DFT results

| Crystal | Symmetry | Functional | Result |
|---|---|---|---|
| Ba9Sc2Si6O24 | R-3 | DFT (r2SCAN) | enthalpy of formation -3.33 eV atom⁻¹ |
| SbAsTeSe2 | R3m | r2SCAN+rVV10 | B_0 37 GPa |